DFT results

r²SCAN+rVV10 run on a free-standing (011) film of 8 cation layers cut from monoclinic (P21/c) Hf0.5Zr0.5O2, Hf and Zr in alternate planes, at -1.5% biaxial strain, bare (remark: not checked against measurements) finished: average bond length of 2-fold coordinated O at the surface with the lower vacuum level = 2.00 Å, average Bader charge of O bonded to 2 cations at the surface with the lower vacuum level = -1.25 e, average bond length of 3-fold coordinated O at the surface with the lower vacuum level = 2.11 Å, average Bader charge of O bonded to 3 cations at the surface with the lower vacuum level = -1.32 e